SiO2 on Si(001) (model 3), Si dangling bond (backed by three Si, a centre of the Pb family) with Al in place of the Si near the interface, 0.9 Å into the Si from interface 1
functional: HISS
remark: one site in one model; a hybrid's energy for a metal is a doubtful reference; not checked against measurements
passivation reaction energy (negative if exothermic) exchanging atoms with fcc Al and Si (Fermi level at mid-gap of Si): -0.01 eV